Calculated properties

r²SCAN+rVV10 run on Tl2Mg5Ba [Immm, #71], partner: sapphire(0001), face: (0 1 1) finished: work of adhesion to sapphire(0001) by r2SCAN+rVV10 = 1.28 J/m², wetting ratio with sapphire(0001) by r2SCAN+rVV10 = 0.75
r²SCAN+rVV10 run on Pd2SrP2 [I4/mmm, #139] finished: work of adhesion to sapphire(0001) by r2SCAN+rVV10 = 1.31 J/m², energy of the interface with sapphire(0001) by r2SCAN+rVV10 = 1.78 J/m², wetting ratio with sapphire(0001) by r2SCAN+rVV10 = 0.68
r²SCAN+rVV10 run on θ-TaN [P-6m2], partner: sapphire(0001), face: (0 0 1) finished: work of adhesion to sapphire(0001) by r2SCAN+rVV10 = 2.20 J/m²
r²SCAN+rVV10 run on SnCu2Te3 [Imm2, #44], partner: sapphire(0001), face: (1 0 1) finished: work of adhesion to sapphire(0001) by r2SCAN+rVV10 = 0.43 J/m²
r²SCAN+rVV10 run on δ-WN [P-6m2] finished: work of adhesion to sapphire(0001) by r2SCAN+rVV10 = 0.82 J/m²
r²SCAN+rVV10 run on eta-Hf3N2 [R-3m], partner: sapphire(0001), face: (0 0 1) finished: work of adhesion to sapphire(0001) by r2SCAN+rVV10 = 1.58 J/m²
r²SCAN+rVV10 run on Hf4CN3 [R-3m, #166] finished: work of adhesion to sapphire(0001) by r2SCAN+rVV10 = 1.37 J/m²